First-principles data

intermediate in the aqueous cleavage of the Si-O bond of Si(OH)3-OSi(NH2)3 (a cluster model of silicon oxynitride) by H3PO4, 3 further explicit waters, etchant at 1 mol/L, associative path; at this point: adduct by B3LYP-D4/C-PCM -> r(Si–O_leaving) 1.672 angstrom
TS2 for aqueous Si–O hydrolysis of Si(GeH<sub>3</sub>)<sub>3</sub>-OH (SiGe cluster model) by H2O, 3 further explicit waters, in pure water, associative path; at this point: Si-O breaks and H transfer by B3LYP-D4/C-PCM -> r(Si–O_leaving) 1.847 angstrom, imaginary frequency (absolute value) 80 cm-1
third transition state for Si–O bond cleavage in Si(OH)F<sub>2</sub>-OSiH<sub>3</sub> (SiO<sub>2</sub> cluster model) by H<sub>3</sub>PO<sub>4</sub> in water, 2 further explicit waters, etchant at 1 mol/L, associative path; at this point: Si-O breaks by B3LYP-D4/C-PCM -> r(Si–O_leaving) 2.103 angstrom, imaginary frequency (absolute value) 40 cm-1
second transition state in the aqueous cleavage of the Si-O bond of Si(OH)3-OSi(CH3)3 (a cluster model of a silylated oxide or low-k film) by acid hydrolysis with H3O⁺, 3 further explicit waters, etchant at 1 mol/L, associative path; at this point: Si-O breaks and H transfer by B3LYP-D4/C-PCM -> r(Si–O_leaving) 2.114 angstrom, imaginary frequency (absolute value) 469 cm-1
second transition state in the aqueous cleavage of the Si-O bond of Si(NH2)3-OSiH3 (a cluster model of silicon oxynitride) by HF with H3PO4, 3 further explicit waters, etchant at 1 mol/L, its parts already together, associative path; at this point: H transfer by B3LYP-D4/C-PCM -> r(Si–O_leaving) 1.652 angstrom, imaginary frequency (absolute value) 264 cm-1
TS1 for Si–O cleavage by HF in the SiO<sub>2</sub> cluster model SiF<sub>3</sub>-OSiH<sub>3</sub> in aqueous solution, no further explicit waters, etchant at 1 mol/L, associative path; at this point: Si-F forms and H transfer by B3LYP-D4/C-PCM -> r(Si–O_leaving) 1.688 angstrom, imaginary frequency (absolute value) 1090 cm-1, interatomic distance r(Si-F) for the developing bond 1.970 angstrom, angle between the incoming and leaving groups at the reaction center 72 deg
second saddle point on the path by which HF and H<sub>3</sub>O⁺ together cleave the Si–O bond of the SiO<sub>2</sub> model compound Si(OH)<sub>3</sub>-OSi(OSiH<sub>3</sub>)<sub>3</sub> in water, 3 further explicit waters, etchant at 1 mol/L, its parts already together, associative path; at this point: H transfer by B3LYP-D4/C-PCM -> r(Si–O_leaving) 1.833 angstrom, imaginary frequency (absolute value) 447 cm-1
the gas-phase ligand exchange SiH3OCH3 + AlH3 → SiH4 + AlH2(CH3O) by ωB97X-D3(BJ) -> reacting Si-O bond length in reactant 1 1.65 angstrom, Mayer bond order of the reacting Si-O bond in the first reactant 1.13, Si partial charge in the first reactant (Hirshfeld scheme) 0.38 e, Al–H bond length (reacting bond, second reactant) 1.59 angstrom, Al–H Mayer bond order in the second reactant (reacting bond) 0.95, Hirshfeld atomic charge q(Al) in the second reactant 0.49 e
intermediate formed in water when OH⁻ cleaves the Si-O bond of Si(CH<sub>3</sub>)(OH)<sub>2</sub>-OSiH<sub>3</sub> (cluster model of a low-k organosilicate), 1 further explicit water, etchant at 1 mol/L, associative path; at this point: adduct by B3LYP-D4/C-PCM -> r(Si–O_leaving) 1.809 angstrom
second transition state in the aqueous cleavage of the Si-O bond of Si(C6H5)(OH)2-OSiH3 (a cluster model of a low-k film or a silane's monolayer) by HF, 3 further explicit waters, etchant at 1 mol/L, associative path; at this point: H transfer by B3LYP-D4/C-PCM -> r(Si–O_leaving) 1.878 angstrom, imaginary frequency (absolute value) 521 cm-1
first intermediate in the aqueous cleavage of the Si-O bond of Si(CF3)(OH)2-OSiH3 (a cluster model of a low-k film or a silane's monolayer) by water, 3 further explicit waters, in pure water, associative path; at this point: adduct by B3LYP-D4/C-PCM -> r(Si–O_leaving) 1.651 angstrom
first transition state for acid hydrolysis with H<sub>3</sub>O⁺ of the Si-O bond between Si(OH)<sub>2</sub>F and OSi(OH)<sub>3</sub> in a SiO<sub>2</sub> cluster model, in water, 2 further explicit waters, etchant at 1 mol/L, associative path; at this point: Si-O forms by B3LYP-D4/C-PCM -> r(Si–O_leaving) 1.622 angstrom, imaginary frequency (absolute value) 144 cm-1, interatomic distance r(Si-O) for the developing bond 2.242 angstrom, angle between the incoming and leaving groups at the reaction center 82 deg
second activated complex formed when an aqueous HF<sub>2</sub>⁻ ion cleaves the silicon–oxygen bond of the SiO<sub>2</sub> model compound Si(OH)<sub>2</sub>F-OSiH<sub>3</sub>, 1 further explicit water, etchant at 1 mol/L, associative path; at this point: Si-O breaks and H transfer by B3LYP-D4/C-PCM -> r(Si–O_leaving) 2.112 angstrom, imaginary frequency (absolute value) 120 cm-1
first transition state in the aqueous cleavage of the Si-O bond of Si(OH)3-OB(OH)2 (a cluster model of borosilicate glass) by OH⁻ with N(CH3)4⁺, 3 further explicit waters, etchant at 1 mol/L, its parts already together, associative path; at this point: Si-O forms and 2 H transfers by B3LYP-D4/C-PCM -> r(Si–O_leaving) 1.713 angstrom, imaginary frequency (absolute value) 387 cm-1, interatomic distance r(Si-O) for the developing bond 2.127 angstrom, angle between the incoming and leaving groups at the reaction center 176 deg
second transition state in the aqueous cleavage of the Si-O bond of SiF3-OAl(OH)2(H2O) (a cluster model of a silicate of Al) by HF with H3O⁺, 3 further explicit waters, etchant at 1 mol/L, its parts already together, associative path; at this point: 2 H transfers by B3LYP-D4/C-PCM -> r(Si–O_leaving) 1.645 angstrom, imaginary frequency (absolute value) 655 cm-1
intermediate of the gas-phase ligand exchange Co(acac)2 + SiCl4 → Co(acac)Cl + SiCl3OC(CH3)(CHC(CH3)(O)), quartet, with both the old and the new bonds; acac: acetylacetonate by ωB97X-D3(BJ) -> silicon–oxygen distance for the bond that the reaction forms 1.69 angstrom, MBO of the Si–O bond that forms in the reaction 0.94